DFT results

| Formula | Method | Remark | Result |
|---|---|---|---|
| one rhenium atom on an unsupported 1H-MoS<sub>2</sub> monolayer with a pair of sulfur vacancies stacked directly above one another in the two faces | HSE06+rVV10 on r2SCAN+rVV10 geometries | the same calculation in r2SCAN+rVV10 missed its lab check | most favorable site energy, adatom on the perfect sheet as reference -3.11 eV; energy of the penetration transition state referenced to the adatom on the pristine sheet -0.90 eV |
| one Re atom on a free-standing graphene monolayer with a divacancy and 4 substitutional N at its rim | HSE06+rVV10 on r2SCAN+rVV10 geometries | the same calculation in r2SCAN+rVV10 missed its lab check | most favorable site energy, adatom on the perfect sheet as reference -6.97 eV; energy of the penetration transition state referenced to the adatom on the pristine sheet -6.98 eV |
| one Re atom on free-standing monolayer h-BN with a six-atom hole (one ring) whose 6 rim atoms each carry one H | HSE06+rVV10 on r2SCAN+rVV10 geometries | the same calculation in r2SCAN+rVV10 missed its lab check; the path didn't fully converge | energy of the penetration transition state referenced to the adatom on the pristine sheet 0.32 eV |